Within LDA, the (100) surface of Y2ScInN4 (I-4m2) (9.6 Å film) is found to have an E_vac − E_VBM of 3.98 eV.